Computed values

- Hf4SiC2S (P-6m2): BEEF-vdW mean atomic volume 15.3 A^3/atom